Simulation summary

r2SCAN predicts that Ni6Cu5In (space group P2/m) has a DOS at the Fermi level of 0.66 per eV per atom.
r2SCAN predicts that AuCo2FeN (space group P4/mmm) has a principal EFG component Vzz at the N site of 0.25 ×10²¹ V/m², a (Vxx − Vyy)/Vzz at the N site of 0.00, a N quadrupolar coupling constant CQ (absolute value) of 0.125 MHz and a position of the highest-frequency peak in the nitrogen NQR spectrum of 0.094 MHz.
r2SCAN gives Ga2NiZr (space group I4mm) a bulk modulus B0 of 143 GPa.
r2SCAN predicts that Y3Ni2RhIn3 (space group P-62m) has a dip position in the reflection spectrum of 620 nm and a R_min at the reflectivity dip of 47 %.
r2SCAN predicts that BaNdGaO4 (space group P212121) has an effective hole mass parallel to b of 2.5 m_e, a hole effective mass along c of 3.9 m_e and an a-axis hole effective mass of 7.1 m_e.
HSE06 gives NbFrS4 (space group C2/c) a calculated energy band gap of 1.69 eV.
r2SCAN predicts that GaCo2Sc2 (space group Immm) has a principal EFG component Vzz at the Sc site of -2.32 ×10²¹ V/m², a (Vxx − Vyy)/Vzz at the Sc site of 0.60, a Sc quadrupolar coupling constant CQ (absolute value) of 12.4 MHz, a position of the highest-frequency peak in the scandium NQR spectrum of 2.55 MHz, a principal EFG component Vzz at the Co site of 1.04 ×10²¹ V/m² and a (Vxx − Vyy)/Vzz at the Co site of 0.55.
r2SCAN gives Pd7InBi2P2 (space group I4/mmm) a N(EF) with SOC of 0.32 per eV per atom.
r2SCAN predicts that Sn4Al3MgBa2 (space group P-4m2) has an avg. Bader charge (Ba) of 1.26 e, an avg. Bader charge (Mg) of 1.41 e, an avg. Bader charge (Al) of 0.72 e and an avg. Bader charge (Sn) of -1.52 e.
r2SCAN predicts that NiFe2 (space group Cmcm) has an avg. Bader charge (Fe) of 0.20 e and an avg. Bader charge (Ni) of -0.41 e.
r2SCAN predicts that Cu3Ni2 (space group R-3m) has an atomic volume of 11.0 Å3/atom.
HSE06 gives C7H5F2NO2 (space group P212121) a calculated energy band gap of 4.86 eV.